WMo3S8 [Pmm2], Se substituting for S (site 4 of 4), 1 in 16 / rev-vdW-DF2 / ΔE_sub: 0.55 eV
orthorhombic HfCoSi [No. 44], point defect V_{Hf} (q = 0), 24-atom supercell, -0.75% in-plane biaxial strain, (110)-oriented in the ordered crystal's frame / PBEsol / near-Fermi-level density of states (DOS, window half-width ≈ 0.4 eV): 0.710 states/eV per atom / net spin magnetisation per cell: 0.001 μB / maximum site-projected spin moment: 0.001 μB
InTe, sheet / PBE / valence band maximum below the vacuum level: 5.41 eV
monoclinic BeGeAsP [No. 6] / WC / near-Fermi-level density of states (DOS, window half-width ≈ 0.4 eV): 0.058 states/eV per atom
monoclinic Hf3CN2 [No. 10], point defect O_{N} (site 2 of 3), 1/8 substitution / r²SCAN / near-Fermi-level density of states (DOS, window half-width ≈ 0.4 eV): 0.257 states/eV per atom
monoclinic IrPtGeSi [No. 6], point defect Zn_{Pt} (10-fold site), 12.5% Zn-doped, at a (001) biaxial strain of -1.5% (ordered structure's axes) / PBE / lattice constant a: 5.458 Å / cell parameter along the b axis: 3.585 Å / lattice parameter c: 6.298 Å / average of the 10 shortest interatomic distances from the doping site: 2.690 Å / relative change in volume per atom: -0.133 %
rhombohedral MgZnSn2O6 [No. 146], point defect V_{Sn} (q = 0) (site 1 of 2), 40-atom supercell, elemental reference states / MACE-MPA-0+D3(BJ) (machine-learned potential) / E_f: 9.86 eV
TaWN2 [Imm2], neutral W vacancy, 32-atom cell / PBEsol / near-Fermi-level density of states (DOS, window half-width ≈ 0.4 eV): 0.225 states/eV per atom
cubic Sr4H7F [No. 215] / PBE+D3(BJ) / volume: 16.4 A^3/atom
(100)-oriented orthorhombic Ag2PdSn surface [No. 59], 9.3 Å thick film / PET-MAD-S 1.6 (machine-learned potential) / specific surface energy: 0.87 J m-2
rhombohedral In2PSb [No. 160] / PBE / near-Fermi-level density of states (DOS, window half-width ≈ 0.4 eV): 0.058 states/eV per atom
Sr2CuO4, (001) slab, ca. 12 Å thick, in the ordered crystal's own setting / HSE06 / computed energy band gap: 0.00 eV